Q: What does DFT (r2SCAN) give for lanthanum bismuth indium oxide (La2BiInO7) (space group Imma) (at a temperature of 300 K)?
A: The median free path of the heat carriers is 66 nm, the median speed of heat-carrying phonons is 2.8 km s⁻¹ and the median τ of heat-carrying phonons is 22 ps.

Task: estimate the DFT (r2SCAN) result for Na4CuAuAs2 (space group C2/m) (at 300 K).
Answer: median free path of the heat carriers 17 nm, median speed of heat-carrying phonons 1.7 km s⁻¹ and median τ of heat-carrying phonons 8.7 ps

Task: estimate the r2SCAN+U result for chromium vanadium molybdenum oxide (CrVMo2O6) (space group R3) (at a temperature of 300 K).
Answer: median free path of the heat carriers 91 nm, median speed of heat-carrying phonons 3.6 km s⁻¹ and median τ of heat-carrying phonons 23 ps

Task: estimate the DFT (r2SCAN) result for Gd2IrO6 (space group P212121) (at 300 K).
Answer: median free path of the heat carriers 65 nm, median speed of heat-carrying phonons 2.4 km s⁻¹ and median τ of heat-carrying phonons 24 ps

Q: What does DFT (r2SCAN) give for L10 FeNi (space group P4/mmm) (at a temperature of 600 K)?
A: The median free path of the heat carriers is 9.3 nm, the median speed of heat-carrying phonons is 2.8 km s⁻¹ and the median τ of heat-carrying phonons is 3.0 ps.

Q: What does DFT (r2SCAN) give for indium aluminum oxide (InAlO3) (space group R-3) (at a temperature of 600 K)?
A: The median free path of the heat carriers is 35 nm, the median speed of heat-carrying phonons is 3.9 km s⁻¹ and the median τ of heat-carrying phonons is 7.2 ps.

Task: estimate the DFT (r2SCAN) result for uranium zirconium sulfide (U2ZrS5) (space group Pnma) (at a temperature of 600 K).
Answer: median free path of the heat carriers 20 nm, median speed of heat-carrying phonons 2.1 km s⁻¹ and median τ of heat-carrying phonons 8.4 ps

Task: estimate the DFT (r2SCAN) result for magnesium chromium nitride (Mg2CrN3) (space group Cmc21) (at a temperature of 600 K).
Answer: median free path of the heat carriers 33 nm, median speed of heat-carrying phonons 4.5 km s⁻¹ and median τ of heat-carrying phonons 6.0 ps

Task: estimate the r2SCAN+rVV10 result for palladium chromium oxide (Pd2CrO6) (space group P-1) (at a temperature of 600 K).
Answer: median free path of the heat carriers 16 nm, median speed of heat-carrying phonons 4.2 km s⁻¹ and median τ of heat-carrying phonons 3.8 ps

Q: What does DFT (r2SCAN) give for strontium gallium oxide (SrGa4O7) (space group C2/c) (at a temperature of 300 K)?
A: The median free path of the heat carriers is 37 nm, the median speed of heat-carrying phonons is 2.6 km s⁻¹ and the median τ of heat-carrying phonons is 12 ps.

Task: estimate the DFT (r2SCAN) result for BaAl2Si2O8 (space group P21/c) (at 600 K).
Answer: median free path of the heat carriers 17 nm, median speed of heat-carrying phonons 2.8 km s⁻¹ and median τ of heat-carrying phonons 5.9 ps

Task: estimate the r2SCAN+U result for calcium manganese zirconium oxide (Ca2MnZrO6) (space group P21/c) (at a temperature of 300 K).
Answer: median free path of the heat carriers 38 nm, median speed of heat-carrying phonons 3.9 km s⁻¹ and median τ of heat-carrying phonons 7.5 ps

Q: What does DFT (r2SCAN) give for Mg2B2O5 (space group P-1) (at 600 K)?
A: The median free path of the heat carriers is 14 nm, the median speed of heat-carrying phonons is 4.5 km s⁻¹ and the median τ of heat-carrying phonons is 2.6 ps.

Task: estimate the r2SCAN+rVV10 result for Ca3BiP (space group Pnma) (at 300 K).
Answer: median free path of the heat carriers 4.1 nm, median speed of heat-carrying phonons 1.9 km s⁻¹ and median τ of heat-carrying phonons 2.0 ps

Task: estimate the DFT (r2SCAN) result for manganese hafnium sulfide (Mn2Hf3S8) (space group C2/m) (at a temperature of 600 K).
Answer: median free path of the heat carriers 31 nm, median speed of heat-carrying phonons 2.3 km s⁻¹ and median τ of heat-carrying phonons 11 ps

Q: What does DFT (r2SCAN) give for lithium tellurate (Li2TeO4) (space group P4122) (at a temperature of 300 K)?
A: The median free path of the heat carriers is 46 nm, the median speed of heat-carrying phonons is 2.8 km s⁻¹ and the median τ of heat-carrying phonons is 13 ps.